Calculated properties

At the DD-RSH-CAM level, interstitial As in monoclinic As2Se3 (P21/c) (remark: further charges may be stable) shows a zero phonon line (electron capture at charge +2) of 1.70 eV, a relaxation energy (electron capture at charge +2) of 0.60 eV, an emission peak if radiative (electron capture at charge +2) of 1.10 eV and an emission width at 300 K (electron capture at charge +2) of 0.42 eV.